DFT results

| Formula | Symmetry | Case | Functional | Remark | Energy of the cheapest swap of two unlike atoms [eV] |
|---|---|---|---|---|---|
| Cu2Si | Fm-3m, #225 | elements: metals | DFT-r2SCAN | - | 0.96 |
| TlAuTe3 | C2/c, #15 | - | r²SCAN+rVV10 | another defect is cheaper | 0.97 |
| Th3BSe2 | C2/m, #12 | - | r²SCAN+rVV10 | - | 8.20 |
| LaMnSi | P4/nmm, #129 | - | DFT-r2SCAN | - | 2.78 |
| Ag2MgGeSe4 | I-4 | - | DFT-HSE06 | - | 0.30 |
| Mn2In2Ge | P-3m1, #164 | - | DFT-r2SCAN | - | 0.40 |
| Fe2CoPdPt4 | P4mm, #99 | - | DFT-r2SCAN | - | -0.49 |
| Ca2Ni4Ge3P | P4mm, #99 | - | DFT-r2SCAN | - | 1.43 |
| CaCu3Se3 | R-3, #148 | - | r²SCAN+rVV10 | - | 1.83 |
| Ti2Ge | P-62m | - | DFT-r2SCAN | - | 3.89 |
| CuAu-type In0.5Ga0.5As | - | - | r²SCAN+rVV10 | - | -0.11 |
| Zr4AgN2 | Cmcm | - | DFT-r2SCAN | - | 3.75 |
| CaIr2P2 | P3_221, #154 | - | DFT-r2SCAN | - | 5.98 |
| Mn6Ni16Si7 | Fm-3m, #225 | - | DFT-r2SCAN | - | 1.31 |
| Sr3Ge2As4 | C2/c, #15 | elements: metals | DFT-r2SCAN | - | 1.55 |
| G-phase Sc6Ni16Si7 | - | - | DFT-r2SCAN | - | 1.30 |
| Fe3Pd13 | P4/mmm, #123 | elements: metals | DFT-r2SCAN | - | 0.00 |
| Ag2HgGeSeS3 | Cm, #8 | - | DFT-r2SCAN | - | 0.12 |
| MnCo2Ga8 | Cmmm, #65 | - | DFT-r2SCAN | - | 0.55 |
| ScZrMnCo3 | R3m, #160 | - | DFT-r2SCAN | - | -0.03 |
| LiBiSn3Te5 | R3m, #160 | - | r²SCAN+rVV10 | - | 0.01 |
| Sc6Co5 | I4/mmm, #139 | elements: metals | DFT-r2SCAN | - | 2.17 |
| Ag3VS4 | P-43m, #215 | - | r²SCAN+rVV10 | - | 1.88 |
| Ni6GaSi | Fm-3m, #225 | elements: metals | DFT-r2SCAN | - | -0.16 |